Computed values

the reaction Ni(CH2CHCH2)2* + H* → Ni(CH2CHCH2)* + CH3CHCH2* on Ni/Si-terminated NiSi(111) precovered with 2.6 H per nm² (1.16 nm² cell) was studied in RPBE//rev-vdW-DF2 (remark: the layer rearranges into a higher form than its reference, and a lower one may exist), where its reaction barrier referenced to the separately adsorbed reactants equals 0.59 eV and its coverage-induced shift of the transition-state energy from its clean-surface value, both relative to the gas phase equals 0.45 eV.
Within PBEsol on HSE06 geometries, Pt on In's site in zinc-blende InP (F-43m) (charge +1, spin 1, about Cs symmetry, nucleus: Pt with 4 P at 2.32 to 2.36 Å, part of the defect and with the most spin) (remark: transition-metal guests' couplings missed their lab check; the ground state is unsure; the orbital term is left out, and may be large) is found to have a b(¹⁹⁵Pt) (A_∥ = a_iso + 2b) of -74.3 MHz.
Within r2SCAN + Landauer transport, the L12 Al3Sc Σ5 (310)[001] symmetric tilt boundary with Ag replacing Al (0.95 solute atoms per nm²) (remark: this method missed its lab check on pure metals' clean boundaries; may not be converged) is found to have an additional specific resistance due to the solute of 0.070 fΩ m², an ASR (area-specific resistance) of 1.86 fΩ m², a mean electron reflection probability of 51.8 % and an area-normalised Landauer conductance, G/A of 0.2788 ×10¹⁵ S/m².
Within r2SCAN, a Ga atom (bonded to 4 O and 1 H; to 4 O without the defect; 1.86 Å from the defect) at an O vacancy with one H 2.4 Å away (charge -1; as H on metal; the missing O was bonded to 1 Ga and 2 Zn; the metals nearest to the vacant site are Ga at 1.4 Å, Zn at 1.6 Å, Zn at 1.7 Å, Ga at 3.3 Å and Ga at 3.4 Å) in amorphous Ga-Zn oxide (Ga:Zn = 1:1) (remark: such values missed their lab check; a learned potential made the glass; metals trap two of the electrons) is found to have a ⁷¹Ga C_Q of -21.6 MHz and a quadrupolar asymmetry parameter η_Q of 0.71.
Within RPBE on r2SCAN geometries, vacancy-mediated lithium diffusion in Ni3Si (Pm-3m) (on Ni's site, paired with a vacancy of Ni) (remark: not checked against measurements) is found to have a solute–vacancy binding enthalpy at 0 K (positive when the pair is bound) of 0.05 eV.
Within rev-vdW-DF2, the reaction Ru(chd)(CO)3* → Ru(chd)(CO)2* + CO* on Ru(10-15) precovered with 5.9 NH per nm² (1.69 nm² cell, chd: 1,3-cyclohexadiene) (remark: this method missed its lab check on clean surfaces' barriers; the layer rearranges into a higher form than its reference, and a lower one may exist; the search may have missed a lower arrangement of the layer) is found to have a TS energy vs. gas-phase reactant of -2.53 eV.
Si on Hf's site next to interstitial O in HfO2 (Pca21) (charge +2, at a 3-fold site of O, C1 symmetry, local vibrational mode: the 4th highest of 4, mainly a stretch of O-O) was studied in r2SCAN (remark: its lab check passed, but had no case like this), where its ¹⁶O → ¹⁸O isotope shift of the harmonic frequency (both defect O atoms substituted) equals -19.7 cm-1 and its harmonic mode shift Δν upon ¹⁸O labeling of one ¹⁶O site 1.49 Å away from the defect O equals -22.3 cm-1.
Within HISS, the point defect N_O in B1 MgO (net spin 0 μB at charge +3 and 1 μB at charge +2) (remark: it has rearranged away from the named sites; a lower electronic state was found; one charge is never the lowest (negative U); one vibration describes it poorly; such values missed their lab check) is found to have a Huang–Rhys factor in charge state +3, starting from the geometry of charge state +2 of 32, an effective phonon energy at charge +3, +3/+2 configuration coordinate of 79 meV, a Huang–Rhys factor in charge state +2, starting from the geometry of charge state +3 of 110 and an effective phonon energy at charge +2, +3/+2 configuration coordinate of 43 meV.